Compound  Space group  System  Method  Density of states within about 0.4 eV of the Fermi energy [states/eV per atom]
Sr2AuAl7  P4mm, #99  Ni substituting for Al (site 1 of 5), 1 in 28  HISS  0.256